Simulation summary

Compound & Symmetry & Functional & Result \\
\hline
BaO$_6$ & C2/c, no. 15 & HSE06 & theoretical electronic band gap 1.24 eV \\
PuBi$_2$Ba$_3$O$_9$ & P$\bar{3}$m1, no. 164 & HSE06 & theoretical electronic band gap 0.86 eV \\
Rh$_2$VScSb$_2$ & Pmn2$_1$, no. 31 & HSE06 & theoretical electronic band gap 0.85 eV \\
BaZrSeS2 & P4/mmm & r²SCAN+rVV10 & Ba 5p electron count per atom (filled states) 6.0; band center ε_5p − E$_{VBM}$ of occupied Ba states -13.13 eV; Zr 4d electron count per atom (filled states) 2.7; Se 4p electron count per atom (filled states) 4.9; band center ε_4p − E$_{VBM}$ of occupied Se states -2.30 eV; S 3p electron count per atom (filled states) 4.9 \\
MgGdKS$_3$ & P2$_1$/m, no. 11 & HSE06 & theoretical electronic band gap 3.72 eV \\
Sn$_5$Ni$_5$TaTi$_4$ & R3m, no. 160 & r2SCAN & Sn 5s electron count per atom (filled states) 1.4; Sn 5s-band center vs. E$_F$ (occupied states) -8.62 eV; Sn 5p electron count per atom (filled states) 3.2; Sn 5p-band center vs. E$_F$ (occupied states) -3.57 eV \\
Ba2Mg12Ga7 & P-3 & r2SCAN & Fermi-level DOS projected onto Ba 5d orbitals (per eV per Ba atom) 0.55; Fermi-level DOS projected onto Ga 4s orbitals (per eV per Ga atom) 0.035; Fermi-level DOS projected onto Ga 4p orbitals (per eV per Ga atom) 0.94 \\
Bi$_2$Sr$_3$ & I$\bar{4}$2d, no. 122 & r²SCAN+rVV10 & average volume per atom 39.4 Å³/atom \\
Zn$_3$NF$_3$ & Pm$\bar{3}$m, no. 221 & r2SCAN & average electron effective mass 0.30 m₀ \\
GaTaRh$_2$ & I4/mmm, no. 139 & r2SCAN & theoretical electronic band gap 0.00 eV \\
HgC2NH8Br3 & P21/m & r²SCAN+rVV10 & C 2p electron count per atom (filled states) 3.1; band center ε_2p − E$_{VBM}$ of occupied C states -4.18 eV; Br 4p electron count per atom (filled states) 5.6; band center ε_4p − E$_{VBM}$ of occupied Br states -1.02 eV \\
C$_{18}$H$_{20}$N$_4$O$_6$ & P$\bar{1}$, no. 2 & r²SCAN+rVV10 & average electron effective mass 4.60 m₀ \\